## NbAl3 (I4/mmm), D022 structure, in shear on (110) along [1-10], other stresses relaxed
r²SCAN results
bond distance r_Nb–Al (bond with the largest elongation, shear strain 17.5%): 3.030 Å